First-principles data

At the LAK level, FeB-type YNi (r2SCAN-relaxed structure, b < c < a) shows a product ρλ of resistivity and mean free path (constant mean free path, along a) of 13.5 ×10⁻¹⁶ Ω m², a product ρλ of resistivity and mean free path (constant mean free path, along b) of 11.7 ×10⁻¹⁶ Ω m², a product ρλ of resistivity and mean free path (constant mean free path, along c) of 26.8 ×10⁻¹⁶ Ω m² and a product ρλ of resistivity and mean free path (constant mean free path, from the conductivity's mean over directions) of 15.3 ×10⁻¹⁶ Ω m².
At the PBEsol on r²SCAN geometries level, interstitial N (1.0 Å outside the electrode's outer plane; nearest its centre are N at 0.0 Å, N at 1.3 Å and Al at 1.9 Å) in a stack of amorphous Al$_{2}$O$_{3}$ film with TiN(001) top and bottom electrodes and 5.2 × 10¹⁴ cm⁻² of extra oxygen (remark: atoms' shifts narrowly missed their lab check; one small model of the interface; the stack has a lower, rebuilt form; includes a wider rearrangement of the stack; atoms move off their sites) shows an initial-state N 1s binding-energy shift caused by the defect (one atom 1.3 Å from the defect's centre) of 1.17 eV, an initial-state Al 2p binding-energy shift caused by the defect (one atom 1.9 Å from the defect's centre) of -0.45 eV, an initial-state Ti 2p binding-energy shift caused by the defect (one atom 2.0 Å from the defect's centre, the lower in value of 2 sorts there) of -0.20 eV, an initial-state Ti 2p binding-energy shift caused by the defect (one atom 2.0 Å from the defect's centre, the higher in value of 2 sorts there) of -0.06 eV, an initial-state O 1s binding-energy shift caused by the defect (one atom 2.5 Å from the defect's centre) of -0.48 eV and an initial-state O 1s binding-energy shift caused by the defect (one atom 2.6 Å from the defect's centre) of -0.42 eV.
According to scalar-relativistic r²SCAN, a pair of neutral He and Te atoms in vacuum (sign convention: + for a positive Te end, state: lowest found) has a dipole moment (1.4 Å apart) of -1.07 D, a dipole moment (1.5 Å apart) of -1.00 D, a dipole moment (1.6 Å apart) of -0.92 D, a dipole moment (1.8 Å apart) of -0.74 D, a dipole moment (2 Å apart) of -1.02 D and a dipole moment (2.2 Å apart) of -0.72 D.
According to PBEsol (partly with r²SCAN force constants) + T-matrix and Boltzmann transport, tin on a lattice site in carbon (Fd$\bar{3}$m) (with 1 × 10²⁰ cm⁻³ of charge-neutral defects) (remark: the same calculation in r2SCAN missed its lab check; from a small supercell, whose images affect the defect strongly) has a lattice thermal conductivity at 300 K (with only the defect's mass change) of 528 W/(m K) and a lattice thermal conductivity at 300 K (with only the defect's force-constant change) of 911 W/(m K).
According to r²SCAN, N adatom on CsCl-type RhAl(110), one per surface cell (surface cell area 100 Å²) has a mean Al-N bond length between added atoms and the substrate of 1.82 Å and a mean Rh-N bond length between added atoms and the substrate of 2.23 Å.
According to r²SCAN+rVV10, polar orthorhombic ZrO$_{2}$ with Sn substituting for 6.25% of the cations (σ = 0, single SQS configuration, Zr$_{30}$Sn$_{2}$O$_{64}$) (remark: not checked against measurements) has a mean optical permittivity of 5.03.
According to r²SCAN+rVV10, an unsupported (001) nanosheet comprising 12 cationic layers of m-Hf$_{0.5}$Zr$_{0.5}$O$_{2}$ (P21/c) (clean surfaces, Hf and Zr occupying alternate lattice planes) (remark: not checked against measurements) has a spacing between cation layers 7 and 8 (counted from the face with the higher vacuum level) of 2.610 Å, a spacing between cation layers 8 and 9 (counted from the face with the higher vacuum level) of 2.614 Å, a spacing between cation layers 9 and 10 (counted from the face with the higher vacuum level) of 2.621 Å, a spacing between cation layers 10 and 11 (counted from the face with the higher vacuum level) of 2.633 Å and a spacing between cation layers 11 and 12 (counted from the face with the higher vacuum level) of 2.642 Å.
At the r²SCAN level, phosphorus at the oxygen position in quartz (silica) (P3$_{2}$21) (spin-polarized, total moment 2 μB at charge state +1 and 1 μB at charge state 0) (remark: the spin is unsure; such barriers missed their lab check, and real ones can be far lower) shows a classical capture barrier from the configuration-coordinate curves (hole capture at charge 0) of 0.03 eV and a Marcus capture barrier (hole capture at charge 0) of 0.02 eV.
At the HSE06 on r²SCAN geometries level, a Ga atom (bonded to 4 O; 3.97 Å from the defect) at an O vacancy (charge +2; the missing O was bonded to 1 In, 1 Ga and 1 Zn; nearest metals Ga at 1.9 Å, In at 2.1 Å, Zn at 2.3 Å, Zn at 3.2 Å and Zn at 3.3 Å) in amorphous multicomponent oxide with In, Ga and Zn cations in a mole ratio of 1:1:4 (remark: such values missed their lab check; a learned potential made the glass; includes a lasting rearrangement of the glass) shows a quadrupole coupling C_Q of ⁷¹Ga of -15.0 MHz.
At the r²SCAN-D4//ωB97X-D3(BJ) level, I⁻ formation from gas-phase CaI by electron attachment with loss of atomic Ca (remark: not checked against measurements) shows a thermochemical threshold energy at 0 K of 0.18 eV.
At the RPBE level, 6-atom Co cluster on the TiN(111) surface terminated with a monolayer of NH substituting for the next N layer (minimum-energy configuration found, non-reacted with the surface) (remark: the same calculation in r2SCAN+rVV10 missed its lab check; rests on an intact structure that is metastable against reacting with the surface; an idealized termination) shows a binding energy per atom against isolated adatoms (positive if bound) of 0.17 eV, an energy to detach one atom as an isolated adatom of 0.05 eV, an energy per atom relative to the bulk metal of 1.80 eV, a binding energy per atom against free atoms (positive if bound) of 2.56 eV and an energy to split into adsorbed clusters of 3 and 3 atoms of -3.05 eV.
According to rev-vdW-DF2 on r²SCAN+rVV10 geometries, individual Ti atom on a free-standing 1H-MoS$_{2}$ membrane with a defect cut from its upper face by removing one Mo and three S atoms bonded to it (remark: the same calculation in r2SCAN+rVV10 missed its lab check) has a binding energy (at its deepest site, against the free atom, positive if bound) of 7.32 eV and an energy relative to an adatom on the pristine sheet (at its deepest site) of -4.61 eV.
According to CCSD(T)//ωB97X-D3(BJ), gas-phase ligand exchange between PtCl₂(CO)₂ and Si₂H₆ to form PtHCl(CO)₂ and SiH₃SiH₂Cl (remark: not checked against measurements) has a reaction enthalpy at 298 K of -62.2 kJ/mol.
According to GGA-PBEsol, the wurtzite polymorph of GaN ((0001) film, +3% biaxial strain, single-domain) (remark: not checked against measurements) has a piezoelectric constant e33 of 1.10 C/m², a piezoelectric constant e31 of -0.14 C/m², a piezoelectric constant e15 of -0.14 C/m² and a piezoelectric constant e31,f of a clamped film of -0.41 C/m².
According to HSE06 on HSE06+D3(BJ) geometries, a Hf atom (bonded to 7 O at 2.03 to 2.30 Å; 2.3 Å into the amorphous HfO2 from the interface) in a stack of amorphous HfO$_{2}$ film on a monolayer of MoS$_{2}$ (remark: one small model of the interface) has an intrinsic-atomic-orbital (IAO) charge of Hf (ground state) of 1.57 e.
According to rev-vdW-DF2, the reaction NiCp(NO)(g) + 7/2 SiH2I2(g) → NiSi2(s) + CpH(g) + 3/2 SiI2(g) + 1/2 N2(g) + H2O(g) + 4 HI(g) (remark: this method missed its lab check, putting depositions too far uphill) has an electronic reaction energy of 0.76 eV, a reaction free energy with each gas at 1 bar (200 °C) of -1.52 eV, a reaction free energy with each gas at 1 bar (300 °C) of -1.98 eV and a reaction free energy with each gas at 1 bar (400 °C) of -2.44 eV.